Simulation summary

formula	symmetry	system	method	remark	result
TiN	Fm-3m	Sn on Ti's site	r²SCAN	not checked against measurements	heat of solution of tin (references: bulk Sn and bulk Ti) 6.87 eV
bond cleavage in CH3CH2OH* yielding CH3CH2O* and H* on the (110) facet of Mo after preadsorption of 2.3 C5H4Et per nm²	-	1.75 nm² of surface per periodic cell	rev-vdW-DF2	-	length of the breaking O-H bond in the transition state 1.23 angstrom; abs(ν_imag) at the TS, rigid slab 1242 1/cm; net atomic Bader charges summed over the adsorbate in the transition state -0.40 e; ZPE difference between transition state and initial state -0.16 eV
aqueous cleavage of the Sn-O bond of Sn(OH)3-OSn(OH)2CH3 (a cluster model of a tin-oxo resist) by F⁻	-	with 3 extra explicit water molecules and 1 M etchant, route where the new group first attaches to the metal	ωB97M-V/C-PCM//B3LYP-D4	this method missed its lab check; includes the metal's uptake of water; the metal may hold too few waters; forms with a further bridge, which can be much lower, were left out	reactant-complex free energy at 25 °C, referenced to the free reactants -69.1 kJ mol⁻¹; G_rel(TS2) at 25 °C (Sn–O bond rupture, isolated reactants = 0) -48.2 kJ mol⁻¹; free energy of the product complex with respect to the isolated reactants at 25 °C -61.4 kJ mol⁻¹
the reaction TiCpCl3* → TiCl3* + (Cp)* on Al-terminated γ-TiAl(110) precovered with 6.6 H per nm²	-	1.37 nm² cell	harmonic transition-state theory on RPBE//rev-vdW-DF2	counts from the reactant's rearranged layer; the top may be too high, as its layer is in a higher form than the reactant's; DFT didn't follow the whole path; may be too fast, as any rise to the separated fragments isn't counted	log10 of the reactive sticking probability at 300 °C, assuming no blocking by the layer -10.9
Si-C bond oxidation of the low-k SiCOH model cluster Si(OSiH3)2(OH)-CH3 by aqueous H2O2/F⁻	-	multi-step oxidation pathway, 3 extra explicit waters, 1 mol L⁻¹ pre-associated etchant	ωB97M-V/SMD//B3LYP-D4	this method missed its lab check	relative electronic energy of the pre-reactive complex (separated reactants set to zero) -48.2 kJ mol⁻¹; electronic energy of the first transition state (Si–O bond formation with hydrogen transfer) with respect to the isolated reactants 14.0 kJ mol⁻¹; E_elec rel. to isolated reactants (INT, adduct) 7.5 kJ mol⁻¹; electronic energy of the product complex relative to the isolated reactants -387.4 kJ mol⁻¹
gas-phase silylation reaction Rh(CH2CHCH2)3 + Si2Cl6 → Rh(CH2CHCH2)2(SiCl3) + SiCl3CH2CHCH2	-	-	transition-state theory with Eckart tunneling on ωB97M-V//ωB97X-D3(BJ)	not checked against measurements; part of the path wasn't followed, so the barrier may be higher	log10 of the per-collision reaction probability at 100 °C in the high-pressure limit -22.0; log10 of the per-collision reaction probability at 200 °C in the high-pressure limit -18.8; log10 of the per-collision reaction probability at 300 °C in the high-pressure limit -16.7; log10 of the per-collision reaction probability at 400 °C in the high-pressure limit -15.2
3R-moly disulfide	-	Bi substitutional on S, Wyckoff 3a site, 3-fold coordinated by Mo, mean neighbour distance 2.40 Å	DD-RSH-CAM + a hydrogenic model with r²SCAN's band mass	not converged with the cell's size; spin-orbit coupling matters here, and is left out; this method missed its lab check	E(0/-) - E_VBM 0.08 eV; E_CBM - E(0/-) 1.24 eV
antipolar o-HfO2 (Pbca) with 12.5% Pr cation substitution compensated by 3.12% vacancies on the O sublattice	-	zero stress, one Hf28Pr4O62 special quasirandom structure (SQS)	PBEsol	not checked against measurements; 4f levels left out	calculated electronic band gap (counting any defect levels) 3.96 eV
iridium monosilicide (IrSi)	Pnma	diffusion of interstitial He, pathway passes through substitutional He on the Si site, with the Si atom kicked out	RPBE on rescaled r²SCAN geometries	not checked against measurements; one hop wasn't confirmed by a DFT saddle, so a barrier may be higher	diffusion barrier along [010] without ZPE correction 0.93 eV; ZPE-corrected migration barrier in the [010] direction (ZPE from r2SCAN) 0.87 eV
PtF6 adsorbed on Si-terminated PtSi(011) (axes b < a < c) precovered with 3.8 CH3 per nm²	-	1.58 nm² of surface per periodic cell	rev-vdW-DF2	an adsorbed state may be short-lived; it may split as it lands	minimum adsorbate–surface F–Si distance 1.68 angstrom; longest Pt-F bond length in the adsorbate 2.20 angstrom
β-Si3N4(0001) with NH2 at 6.0 × 10¹⁴ cm⁻² and NH at 6.0 × 10¹⁴ cm⁻²	-	reaction N-H* + Ta(NtBu)(NEt2)3 → N-Ta(NHtBu)(NEt2)3* (addition across a double bond), calculated in a cell of 1.50 square nanometers	r²SCAN+rVV10	-	saddle-point distance R(H···N) of the bond formed in the reaction 1.12 angstrom; saddle-point distance R(Ta···N) of the bond formed in the reaction 2.94 angstrom; TS bond length of the scissile N-H bond 1.58 angstrom
2H-molybdenum(IV) telluride	-	Br substitutional on Te	HSE06	this method missed its lab check	E(+/0) - E_VBM 0.77 eV; E_CBM - E(+/0) 0.44 eV; E(0/-) - E_VBM 1.08 eV; E_CBM - E(0/-) 0.12 eV